Simulation summary

We ran the study of doping limits (r2SCAN+rVV10, against HSE06's band edges) on Ga1 In3 N4 in I-42m and found that its p-type doping limit above the valence-band top is 0.10 eV and its n-type doping limit below the conduction-band bottom is -2.65 eV.
When As4 Si1 Sn1 Zn2 in I-42m is calculated with the study of doping limits (r2SCAN+rVV10, against HSE06's band edges), the p-type doping limit above the valence-band top is -0.30 eV and the n-type doping limit below the conduction-band bottom is -0.27 eV.
We ran the study of doping limits (r2SCAN, against HSE06's band edges) on As4 Cd2 Si1 Sn1 in I-4 and found that its p-type doping limit above the valence-band top is 0.01 eV and its n-type doping limit below the conduction-band bottom is -0.36 eV.
We ran the study of doping limits (r2SCAN, against HSE06's band edges) on B3 C3 Lu1 in P-62m and found that its p-type doping limit above the valence-band top is 0.41 eV and its n-type doping limit below the conduction-band bottom is -0.93 eV.
We ran the study of doping limits (r2SCAN+rVV10, against HSE06's band edges) on γ-InSe in R3m and found that its p-type doping limit above the valence-band top is -0.38 eV.
We ran the study of doping limits (r2SCAN+rVV10, against HSE06's band edges) on K29Li3Si32 in R-3 and found that its p-type doping limit above the valence-band top is 1.49 eV, its n-type doping limit below the conduction-band bottom is 1.04 eV and its lower doping limit is 1.04 eV.
When In1 Te1 in C2/m is calculated with the study of doping limits (r2SCAN+rVV10, against HSE06's band edges), the p-type doping limit above the valence-band top is -0.47 eV.
We ran the study of doping limits (r2SCAN+rVV10, against HSE06's band edges) on Cd2Sb2O7 in Imma and found that its p-type doping limit above the valence-band top is 0.96 eV and its n-type doping limit below the conduction-band bottom is -1.41 eV.
When Hf1 O3 Tl2 in Pnma is calculated with the study of doping limits (r2SCAN, against HSE06's band edges), the p-type doping limit above the valence-band top is 0.55 eV, the n-type doping limit below the conduction-band bottom is 0.35 eV and the lower doping limit is 0.35 eV.
When Cu1 K1 Sc2 Se4 in Cmcm is calculated with the study of doping limits (r2SCAN, against HSE06's band edges), the p-type doping limit above the valence-band top is -0.31 eV and the n-type doping limit below the conduction-band bottom is 0.60 eV.
We ran the study of doping limits (r2SCAN+rVV10, against HSE06's band edges) on Pt1 Sn1 Te1 in Pca2_1 and found that its p-type doping limit above the valence-band top is -0.39 eV and its n-type doping limit below the conduction-band bottom is -0.82 eV.
When La3Cu3Bi4 in I-43d is calculated with the study of doping limits (r2SCAN, against HSE06's band edges), the p-type doping limit above the valence-band top is -0.43 eV and the n-type doping limit below the conduction-band bottom is 0.22 eV.
When tetragonal KNbO3 is calculated with the study of doping limits (r2SCAN, against HSE06's band edges), the p-type doping limit above the valence-band top is 1.11 eV and the n-type doping limit below the conduction-band bottom is -1.44 eV.
We ran the study of doping limits (r2SCAN+rVV10, against HSE06's band edges) on In2 K1 S4 Sc3 Se2 in C2/m and found that its p-type doping limit above the valence-band top is -0.21 eV and its n-type doping limit below the conduction-band bottom is 1.06 eV.
When Mg1 Pb3 Se4 in R-3m is calculated with the study of doping limits (r2SCAN+rVV10, against HSE06's band edges), the p-type doping limit above the valence-band top is -0.89 eV and the n-type doping limit below the conduction-band bottom is 0.11 eV.
We ran the study of doping limits (r2SCAN+rVV10, against HSE06's band edges) on NbTe2I2 in C2/m and found that its p-type doping limit above the valence-band top is -0.32 eV and its n-type doping limit below the conduction-band bottom is -0.13 eV.
When Bi1 In1 Na2 S4 in P2/c is calculated with the study of doping limits (r2SCAN+rVV10, against HSE06's band edges), the p-type doping limit above the valence-band top is 0.23 eV, the n-type doping limit below the conduction-band bottom is 0.87 eV and the higher doping limit is 0.87 eV.
We ran the study of doping limits (r2SCAN+rVV10, against HSE06's band edges) on As2 In1 K3 in Ibam and found that its p-type doping limit above the valence-band top is 0.18 eV and its n-type doping limit below the conduction-band bottom is -0.56 eV.
When Se1 Sn2 Te1 in Pmc2_1 is calculated with the study of doping limits (r2SCAN+rVV10, against HSE06's band edges), the p-type doping limit above the valence-band top is -0.55 eV and the n-type doping limit below the conduction-band bottom is 0.07 eV.
When Ge2Si3 in P41212 is calculated with the study of doping limits (r2SCAN+rVV10, against HSE06's band edges), the p-type doping limit above the valence-band top is -0.49 eV, the n-type doping limit below the conduction-band bottom is -0.74 eV and the higher doping limit is -0.49 eV.
When alpha-GaGeTe is calculated with the study of doping limits (r2SCAN+rVV10, against HSE06's band edges), the p-type doping limit above the valence-band top is -0.92 eV and the n-type doping limit below the conduction-band bottom is 0.03 eV.
When Ba3 O5 Ti1 in P4/ncc is calculated with the study of doping limits (r2SCAN, against HSE06's band edges), the p-type doping limit above the valence-band top is 0.76 eV and the n-type doping limit below the conduction-band bottom is -0.02 eV.
When Cs1 P2 Rb1 Sn2 in P3m1 is calculated with the study of doping limits (r2SCAN, against HSE06's band edges), the p-type doping limit above the valence-band top is -0.85 eV and the n-type doping limit below the conduction-band bottom is 0.37 eV.
We ran the study of doping limits (r2SCAN, against HSE06's band edges) on Ca1 O4 Ta2 in Pmm2 and found that its p-type doping limit above the valence-band top is -0.83 eV and its n-type doping limit below the conduction-band bottom is 1.15 eV.
We ran the study of doping limits (r2SCAN+rVV10, against HSE06's band edges) on Rb2PbBr4 in Pbam and found that its p-type doping limit above the valence-band top is 0.24 eV.
When Ba3Ge4Se in Pnma is calculated with the study of doping limits (r2SCAN, against HSE06's band edges), the p-type doping limit above the valence-band top is -0.16 eV and the n-type doping limit below the conduction-band bottom is -0.28 eV.
When P5 Pt3 Sb1 in P3 is calculated with the study of doping limits (r2SCAN, against HSE06's band edges), the p-type doping limit above the valence-band top is -1.01 eV and the n-type doping limit below the conduction-band bottom is -0.49 eV.
We ran the study of doping limits (r2SCAN, against HSE06's band edges) on ZnZrSn5O13 in C2/m and found that its p-type doping limit above the valence-band top is 1.75 eV and its n-type doping limit below the conduction-band bottom is -0.21 eV.
We ran the study of doping limits (r2SCAN+rVV10, against HSE06's band edges) on Ge1 Hg2 Se2 Te2 in C2 and found that its p-type doping limit above the valence-band top is 0.00 eV and its n-type doping limit below the conduction-band bottom is -0.25 eV.
We ran the study of doping limits (r2SCAN+rVV10, against HSE06's band edges) on Br10 Hg3 Ti3 Zr2 in Cm and found that its p-type doping limit above the valence-band top is -0.57 eV.
When Ba1 Lu2 S4 in Pnma is calculated with the study of doping limits (r2SCAN, against HSE06's band edges), the p-type doping limit above the valence-band top is -0.30 eV, the n-type doping limit below the conduction-band bottom is -1.09 eV and the higher doping limit is -0.30 eV.
We ran the study of doping limits (r2SCAN, against HSE06's band edges) on InAlP2 in I-42d and found that its p-type doping limit above the valence-band top is -0.11 eV, its n-type doping limit below the conduction-band bottom is -0.37 eV and its higher doping limit is -0.11 eV.